[LAK ΔSCF on r2SCAN geometries] amorphous oxide with a metal composition of In:Ga:Zn = 2:1:2, In atom (neighbours O at 2.18, 2.18, 2.19 and 2.22 Å; H at 1.89 and 2.10 Å; nearest metal Zn at 3.00 Å; 1.89 Å from the defect) at an O vacancy holding two H (charge 0; as two H on metals; the missing O was bonded to 3 In and 1 Zn; nearest metals In at 2.0 Å, Zn at 2.1 Å, In at 2.2 Å, In at 2.3 Å and Zn at 3.6 Å) (remark: not checked against measurements; a learned potential made the glass): In 3d binding energy relative to the average for indium in the defect-free film = 0.15 eV
[PBE0-D3(BJ)//ωB97X-D3(BJ)] SiF(CH₂CH₃)₃···Zn(C₂H₅)F product complex formed by gas-phase ligand exchange between SiF₂(CH₂CH₃)₂ and Zn(C₂H₅)₂, multiplicity = 1 (remark: not checked against measurements): enthalpy relative to the separated reactants at 298 K = 0.6 kJ/mol
[BEEF-vdW on rev-vdW-DF2 geometries] clean ZrN(100) surface, ordered monolayer of the phosphonic acid C4H11O3P (R-PO(OH)2 → RPO3H* + ½ H2, R = butyl), Γ = 4.77 molecules nm⁻², 1/cell (remark: this kind of calculation missed its lab check; such changes were mostly too negative): work-function modification Δϕ due to the coating = 0.27 eV
[r2SCAN+rVV10] a-HfAl₂O₅, one Ar atom, at one cell's bottleneck, in a ring of 4 Al, 1 Hf and 5 O atoms, centred 0.97 Å from the nearest atom of the undisturbed glass, closest contact Ar to Al 2.41 Å, at the transition state (remark: a learned potential made the glass; bonds of the glass change; a lower path may be missing): Bader effective charge of argon = -0.08 e, max. glass-atom displacement = 1.87 Å, ΔE_strain of the amorphous host = 3.29 eV, strain energy remaining after removal of the gas = 1.31 eV
[RPBE ΔSCF on r2SCAN+rVV10 geometries] clean TiN(100), C atom (bonded to 2 H, C and Ru) of intact adsorbed RuCpEt(CO)2, 0.86 nm⁻² coverage (remark: not checked against measurements): core-level C 1s binding-energy shift (relative to C bonded to 2 H, C and Ru in gaseous RuCpEt(CO)2, after adding the adsorbate-free surface's work function) = -2.22 eV
[DFT-r2SCAN] amorphous oxide with a metal composition of In:Ga:Zn = 1:4:1, In atom (bonded to 6 O; 2.99 Å from the defect) at interstitial H (charge -1; as H on metal; nearest metals In at 1.9 Å, In at 2.1 Å, Ga at 2.8 Å, In at 3.0 Å and Ga at 3.0 Å) (remark: such values missed their lab check, which had only other elements; a learned potential made the glass; usually not the lowest form at this charge): C_Q(¹¹⁵In) = -179 MHz, quadrupolar asymmetry parameter η_Q = 0.73
[TASK] oxygen vacancy with added hydrogen near the interface between Al₂O₃ and (001) germanium, a-Al₂O₃ region, 0.4 Å from interface 1 (top face of Ge(001) facing Al₂O₃) (remark: one site in one model; one charge is only metastable; includes a wider rearrangement of the stack; its rebonding leaves an atom further out short of a bond; the same calculation in HSE06 missed its lab check): (+1/0) charge transition level above the Ge VBM = 1.37 eV
[r2SCAN on HSE06 geometries] diamond-cubic germanium, Mn in an interstitial position, at the measured lattice, charge +1, spin 2, about C3v symmetry, nucleus: Ge with 4 Ge at 2.45 to 2.53 Å and 1 Mn at 2.46 Å, 2.46 Å from the atom with the most spin: integrated spin magnetization in the atom's Voronoi volume = 0.012 electrons
[r2SCAN+rVV10 with HSE06 band edges] AlSb in F-43m, Pt on Al's site (remark: spin-orbit coupling matters here, and is left out; less sure for a partly filled d or f shell): transition level ε(0/+1) measured from the VBM = 0.42 eV, transition level ε(0/+1) measured down from the CBM = 1.34 eV, transition level ε(-1/0) measured from the VBM = 0.84 eV, transition level ε(-1/0) measured down from the CBM = 0.92 eV, transition level ε(-2/-1) measured from the VBM = 1.34 eV, transition level ε(-2/-1) measured down from the CBM = 0.41 eV
[r2SCAN on HSE06 geometries] wurtzite gallium nitride, defect pair of F in an interstitial position and a Mn substitutional on Ga, charge +1, spin 1, about Cs symmetry, nucleus: Ga with 4 N at 1.92 to 1.97 Å, 3.22 Å from the atom with the most spin, mean of 2 alike (remark: may be spin-contaminated; the isotropic part lacks core polarization; in a test radical the isotropic part was over 25% off the all-electron value): Fermi contact term for ⁶⁹Ga = 30.1 MHz, axial hyperfine coupling constant b of ⁶⁹Ga (with A∥ = a + 2b) = 0.95 MHz
[RPBE] NH2 adsorbed on bare Ni(100), coverage 1.04 per nm², intact (remark: the same calculation in r2SCAN+rVV10 missed its lab check): ΔE_ads (negative means binding) = -2.75 eV
[DFT-r2SCAN] Ga-Zn-O in the amorphous phase (Ga:Zn at. ratio 1:5), Zn atom (bonded to 4 O; 3.00 Å from the defect) at an O vacancy (charge +2; the missing O was bonded to 4 Zn; nearest metals Zn at 2.1 Å, Zn at 2.4 Å, Zn at 2.5 Å, Zn at 2.5 Å and Zn at 3.0 Å) (remark: not checked against measurements; a learned potential made the glass; without the cell's charged background, about 0.2 eV higher per unit of positive charge; with the core hole its sign may differ): Zn 1s binding energy shift in the initial-state approximation, relative to the Zn mean in the pristine film = 0.69 eV, initial-state chemical shift of the Zn 1s XPS binding energy from the same atom's defect-free value = 0.08 eV
[ωB97X-D3(BJ)] gas-phase ligand exchange MoO2(acac)2 + SiH3N(CH3)2 → MoO2(N(CH3)2)(acac) + SiH3OC(CH3)(CHC(CH3)(O)), acac: acetylacetonate: S(TS) − ΣS(isolated starting reactants) at 298 K and 1 bar for step 1 of 2 on the singlet path = -224.3 J/(mol K), ΔE_ZPE (separated reactants → transition state of singlet step 1 of 2) = 11.4 kJ/mol
[transition-state theory on HSE06-D3(BJ)//r2SCAN+rVV10] hydroxylated α-Al2O3(0001), with 15.3 bridging OH per nm², reaction O-H* + (O)2Al(OiPr)* → (O)3Al* + iPrOH (later ligand exchange; following O-H* + AlMe2(OiPr) → O-AlMe(OiPr)* + CH4 and then O-H* + O-AlMe(OiPr)* → (O)2Al(OiPr)* + CH4; the grafted Al is bonded to two O and one OH of the surface), 1.37 nm² cell (remark: r2SCAN+rVV10 missed its lab check on barriers; the products lie above the transition state): lg(k/s⁻¹) at 100 °C = 4.1, lg(k/s⁻¹) at 200 °C = 6.0, lg(k/s⁻¹) at 300 °C = 7.2, lg(k/s⁻¹) at 400 °C = 8.0
[PBEsol at r2SCAN's lattice] α-tin monoxide, defect pair of a missing O atom and a N substitutional on O, charge +1, C1 symmetry, local vibrational mode: the only one (remark: its lab check passed, but had no case like this): harm. freq. = 573 cm^-1
[transition-state theory on HSE06-D3(BJ)//r2SCAN+rVV10 with a CCSD(T) cluster correction] (0001̄) face of 4H-SiC with one hydrogen atom bonded to every surface carbon atom, etch step (*Si)3CH + CF3(g) → (*Si)3C• + CHF3(g) (CF3• taking H), 0.98 nm² supercell (remark: this method missed its lab check on barriers; on the hexagonally stacked one of this polytype's two terraces; semilocal DFT tends to lower or remove radicals' barriers): log base 10 of the number of barrier crossings per second per open site from the gas at 25 °C and 1 Torr = 0.9, log base 10 of the number of barrier crossings per second per open site from the gas at 250 °C and 1 Torr = 1.6, log base 10 of the number of barrier crossings per second per open site from the gas at 600 °C and 1 Torr = 2.2, log10 of the rate constant in s⁻¹ for passage from the adsorbed state through the TS at 25 °C = 8.9, log10 of the rate constant in s⁻¹ for passage from the adsorbed state through the TS at 250 °C = 10.3
[ωB97M-V/C-PCM//B3LYP-D4] cleavage of the Si–O bond by HF in water for the Si(OH)F₂-OSiH₃ cluster model of SiO₂, microsolvated by 6 extra waters, 1 mol/L etchant, associative route (remark: this method missed its lab check): Gibbs free energy of the reactant complex relative to the separated reactants at 25 °C = 30.1 kJ/mol, Gibbs free energy of the first transition state (Si-F bond formation) relative to the separated reactants at 25 °C = 41.9 kJ/mol, free energy of intermediate 1 (adduct) at 25 °C with respect to the separated reactants = 9.8 kJ/mol, Gibbs energy ΔG of the 2nd intermediate (addition complex) relative to the infinitely separated reactants at 25 °C = 34.8 kJ/mol, relative Gibbs energy of TS3 (Si-O scission, 25 °C, separated reactants = 0) = 40.1 kJ/mol, ΔG of the product complex vs. separated reactants (25 °C) = 29.6 kJ/mol
[RPBE//rev-vdW-DF2] reaction Ru(PhEt)(chd)* → Ru(cyclo[CH2CHCHCHCHCH])(PhEt)* + H* on Ru(0001) precovered with 7.5 CO per nm², 1.59 nm² cell, PhEt: ethylbenzene, chd: 1,3-cyclohexadiene (remark: any barrier to entering the layer is left out; the top lies below the separated reactants or products): TS energy vs. gas-phase reactant = 1.19 eV
[optB88-vdW//rev-vdW-DF2] the reaction CH3CH2I* → C2H5* + I* on Mo(110) precovered with 2.3 (EtCp) per nm², 1.75 nm² cell (remark: the same calculation in rev-vdW-DF2 missed its lab check on clean surfaces' barriers; the barrier may be too high, as the path starts above the reactants' lowest state; the barrier may be too low, as DFT didn't follow the whole path; any barrier to entering the layer is left out): TS energy vs. gas-phase reactant = -0.47 eV
[PBEsol ΔSCF on r2SCAN+rVV10 geometries] hydroxylated β-Ga2O3(010), with 5.8 terminal OH and 5.8 bridging OH per nm², Cl atom (in AlCl2; bonded to Al, and to Ga of the surface; accepting an H bond from O) of the adsorbed product of the step O-H* + AlCl3 → O-AlCl2* + HCl, coverage 0.73 per nm² (remark: its lab check passed, but had no case like this; the product may have lower forms): Cl 2p3/2 core-level binding energy (CLBE, from the surface's pre-adsorption vacuum level, aligned to one measured peak) = 203.98 eV
[HSE06 on r2SCAN geometries] tin-doped cubic BN (space group F-43m), 3.12% B-site substitution, 2.7×10²¹ cm⁻³, periodic neutral impurities, r2SCAN lattice of the undoped host, spin-orbit coupling neglected (remark: not checked against measurements): free electrons per dopant = 1, calculated host E_g without dopants = 5.785 eV
[r2SCAN ΔSCF on r2SCAN+rVV10 geometries] Y₂O₃(111) (bixbyite, clean surface), surface Y atom (bonded to 5 O, and to O of the adsorbate; 0.8 Å below the adsorbate-free surface's top heavy atom; one of 2 alike) beside reacted MeOH (split into CH3O (on Y) and H (on O)), 0.52 nm⁻² coverage (remark: its lab check passed, but had no case like this; its calibration, in a metal, may not carry over; other products may be lower; less sure for a transition metal in a compound): Y 3d5/2 core-level binding energy (CLBE, from the surface's pre-adsorption vacuum level, aligned to one measured peak) = 161.05 eV
[HSE06 on r2SCAN geometries] amorphous oxide with a metal composition of In:Ga:Zn = 2:3:1, In atom (bonded to 6 O; 3.03 Å from the defect) at interstitial H (charge -1; as H on metal; nearest metals Ga at 1.7 Å, In at 2.2 Å, Ga at 2.8 Å, Zn at 2.9 Å and In at 3.0 Å) (remark: such values missed their lab check, which had only other elements; a learned potential made the glass; usually not the lowest form at this charge; includes a lasting rearrangement of the glass): C_Q(¹¹⁵In) = 323 MHz
[B3LYP-D4/C-PCM] reaction of NH₂OH, via its O atom, with the WO₃ cluster model WO₂(OH)-OWO₂OH that breaks the W–O bond in aqueous solution, 3 additional explicit water molecules, 1 M etchant, pathway in which the metal first binds the incoming group (remark: this method missed its lab check; the metal has fewer neighbors than in many solids, so may react far more easily than its film; the metal may hold too few waters; ωB97M-V's barriers on metals are below measured ones; forms with a further bridge, which can be much lower, were left out): Gibbs energy change at 25 °C on going from the structure at the foot of the ωB97M-V barrier to the one at its top = 41.8 kJ/mol